[hybrid DFT (HSE06)] wurtzite aluminium nitride, Hg on the Al site, charge +1, spin 1, about Cs symmetry, nucleus: Al with 4 N at 1.88 to 1.90 Å, 1.9 Å from the atom with the most spin (remark: the isotropic part lacks core polarization): isotropic ²⁷Al hyperfine coupling a = -9.47 MHz, axial ²⁷Al hyperfine coupling b (A∥ = a + 2b) = 0.42 MHz
[r²SCAN on HSE06 geometries] alpha-aluminum(III) oxide, Mo on the Al site, charge +2, spin 1/2, about C1 symmetry, nucleus: Al with 6 O at 1.85 to 1.98 Å, 3.57 Å from the atom with the most spin (remark: the isotropic part lacks core polarization): isotropic ²⁷Al hyperfine coupling a = 8.96 MHz, axial ²⁷Al hyperfine coupling b (A∥ = a + 2b) = 1.06 MHz